strontium samarium oxide (space group Pnma) / r2SCANh (remark: 4f moments left out) / magnetic moment 0.0 μB/atom
CaIrO$_3$F (space group Pnn2) / DFT-r2SCAN / formation energy -2.1 eV atom⁻¹
La$_2$FeTiAsN$_3$ (space group P4/nmm) / DFT-r2SCAN / largest atom-resolved magnetic moment 2.87 μB / saturation magnetisation μ_0M_s 0.00 T / energy advantage of parallel spin alignment over the best alternative arrangement -300 meV per magnetic atom
Co$_2$Ga$_3$(01$\bar{1}$2) surface (space group P$\bar{3}$m1) / DFT-r2SCAN / WF 4.7 eV
CaScO$_2$(01$\bar{1}$2) surface (space group R$\bar{3}$m) / DFT-r2SCAN / WF 3.5 eV
BaSr3Bi2Fe2O12 (space group P1) / r2SCAN+U / magnetic moment 0.0 μB/atom
HfW4O12 (space group P-1) / r2SCAN+U / density 8.67 g/cm^3
Zr3Co (space group Cmcm), (010) surface, no spin / DFT-PBEsol / surface energy 1.6 J/m^2
ScClF6 (space group Cmcm) / DFT-r2SCAN / formation energy -2.4 eV atom⁻¹
SrHgSb$_2$O$_7$ (space group Imma), gap: G0W0, wavelength: 589, thickness: 500 / r2SCAN with independent particles and G0W0's gap, at 589 nm / sub-direct-gap refractive index n(589 nm) 1.97 / refractive-index anisotropy Δn at 589 nm (when below the direct energy gap) 0.056
YRh$_2$PdPt$_4$Al$_4$ (space group I4/mmm) / DFT-r2SCAN / volume per atom 15 Å^3/atom
CrV2CN2 (space group P3m1) / DFT-r2SCAN / magnetic moment 0.0 μB/atom
CuSbSe2 (space group Cmc21) / DFT-r2SCAN / density 5.71 g/cm^3 / energy above the convex hull of competing phases 30 meV/atom / atomisation energy per atom 3.09 eV atom⁻¹
CdInSiO4F (space group P212121), no spin / DFT-r2SCAN / density 5.69 g/cm^3 / atomisation energy per atom 4.81 eV atom⁻¹
Ru$_4$C (space group P$\bar{3}$m1) / DFT-r2SCAN / volume per atom 12 Å^3/atom
Mn2FeAl8 (space group Cmcm), no spin / DFT-r2SCAN / volume per atom 14 Å^3/atom